Computed values

At the DFT (r2SCAN) level, In substituting for Zn (site 5 of 5) in CdZn5S2Se4 (P1) (1 in 10) shows a substitution energy of 1.47 eV.

According to HISS, a substitutional lanthanum impurity at the calcium site in Ba₂CaMg₃ (#123) (1 of 4 replaced) has a density of states within about 0.4 eV of the Fermi level of 0.782 states/eV per atom.

At the BLYP level, a substitutional calcium impurity at the magnesium site in MgIrNiGa (#216) (25% Ca substitution) shows a density of states within about 0.4 eV of the Fermi level of 0.410 states/eV per atom.

According to DFT (r2SCAN), a substitutional zinc impurity at the germanium site (5-fold site) in Y₂Cu₄AlGe₃ (#21) (1 of 9 replaced) has a lattice constant a of 5.685 Å, a lattice constant b of 5.670 Å, a lattice constant c of 10.32 Å, a mean distance from the doped site to its 5 nearest neighbours of 2.427 Å and a change in volume per atom of 0.059 %.

At the PET-OMAD-S (machine-learned potential) level, Mg₃RhCu₂ (#164) shows a shear modulus (Hill average) of 29.45 GPa, a Young's modulus (Hill average) of 79.33 GPa, an elastic constant C11 of 157.0 GPa, an elastic constant C12 of 63.89 GPa, an elastic constant C13 of 43.35 GPa and an elastic constant C33 of 163.3 GPa.

At the DFT (r2SCAN) level, a substitutional tin impurity at the indium site in Ba₂SrIn (#123) (25% Sn substitution) (remark: doubtful: the k-mesh, or the interpolation on it, may be too coarse) shows a lattice constant a of 4.329 Å, a lattice constant c of 10.73 Å and a change in volume per atom of -0.229 %.

According to vdW-DF-C09, the (100) surface of Sn3O4 (Pbam) (7.3 Å film) has an electron affinity of 4.33 eV.

According to DFT (r2SCAN), a neutral hydrogen interstitial defect in V₃MnGa₂C₂ (#156) (32 atoms per supercell) has a density of states within about 0.4 eV of the Fermi level of 0.441 states/eV per atom, a spin polarisation near the Fermi level of -18.30 % and a largest spin moment on one atom of 2.706 μB.

According to hybrid DFT (HSE06), NiAuSn₄(101) (#123) (film 11.2 angstroms in thickness) has a work function of 4.22 eV.

At the TM level, In2PAs (P3m1) shows a calculated widest gap near the Fermi level of 0.280 eV and a calculated gap between filled and empty levels of 0.280 eV.

At the DFT (r2SCAN) level, Zr₂PdH₂(100) (#139) (film 4.7 angstroms in thickness) shows a distance between the film's outermost nuclei of 3.481 Å and a shortest distance between two atoms of 1.989 Å.

According to DFT (PBEsol), a nanosheet of Li₂ReBr₆ (#162) (2-layer) (remark: not the ground state) has a magnetic moment of 0.33 μB per atom.

At the DFT (r2SCAN) level, rock-salt gallium telluride(001) (film 17.4 angstroms in thickness) shows a density of states within about 0.2 eV of the Fermi level of 0.356 states/eV per atom.

According to DFT (LDA), a neutral oxygen monovacancy (site 2 of 8) in Mg₃Ga₂SnO₈ (#8) (28-atom cell, μi = μi(pure element)) (remark: doubtful: it includes the strain energy of another functional's geometry) has a formation energy of 4.95 eV.

According to DFT (PBEsol), RbCuMnTe₂ (#22) has a volume of 27.6 Å³ per atom.

At the DFT (LDA) level, Cl substituting for Te in AgSbTe2 (Fd-3m) (12.5% Cl) shows a calculated gap between filled and empty levels of 0.000 eV.

At the GFN1-xTB (tight binding) level, a substitutional chlorine impurity at the sulfur site (4-fold site) in Zr₅S₈ (#166) (1 of 32 replaced) (remark: doubtful: it relaxed to a cell whose proportions differ from the given one's by over 8%) shows a density of states within about 0.4 eV of the Fermi level of 2.351 states/eV per atom.

At the hybrid DFT (HSE06) level, CsK₂HSe₂O₈ (#8) shows a density of 3.281 g/cm³, a mean distance to the nearest neighbour of 1.802 Å, a lattice constant a of 11.04 Å, a lattice constant b of 6.006 Å, a lattice constant c of 8.507 Å and a β of the conventional cell of 116.6 °.

At the hybrid DFT (HSE06) level, a substitutional silver impurity at the platinum site in Ru₂PtCuAl₂ (#123) (1 of 4 replaced) shows a substitution energy of 1.69 eV.

At the DFT (r2SCAN) level, Ca₃MgS₂O₂ (#65) (remark: doubtful: the cell and its end members may not have kept one structure) shows an energy of mixing from Ca3MgO4 and Ca3MgS4 in the Cmmm structure of 315.3 meV/atom.

According to optB86b-vdW, Hg substituting for Al (site 1 of 5) in TiAl3 (I4/mmm) (4.17% Hg) has a density of states within about 0.4 eV of the Fermi level of 0.429 states/eV per atom.

According to BEEF-vdW, Ti₅Si(100) (#65) (film 7.8 angstroms in thickness) has a density of states within about 0.2 eV of the Fermi level of 1.345 states/eV per atom.

According to DFT (r2SCAN), a substitutional tin impurity at the copper site (site 1 of 2) in Cu₃PSe₄ (copper selenophosphate) (#31) (1 of 12 replaced) has a lattice constant a of 8.085 Å, a lattice constant b of 6.590 Å, a lattice constant c of 6.370 Å, a mean distance from the doped site to its 4 nearest neighbours of 2.843 Å and a change in volume per atom of 4.010 %.

According to optB86b-vdW, a (10-10) film of CoAuSn4 (about 8 Å thick ({211} on the underlying cubic axes), with Bi for the outermost Sn) (remark: doubtful: a label or description may not fit the structure that was computed) has a work function of 4.37 eV.